We ran rev-vdW-DF2//r²SCAN+rVV10 on the removal of one surface atom as HfCl4(g) on originally adsorbate-free amorphous HfO<sub>2</sub> following oxygen-to-chlorine exchange (5.0 O removed per nm², 2 Cl added per O removed) (1.20 nm² slab cell) (remark: not checked against measurements; a rebuilt layer, which a real surface needn't reach; an upper bound; one patch of a glass that a learned potential made) and found that its energy of removal at the most favourable site found, using surface ligands where any are needed is 1.56 eV.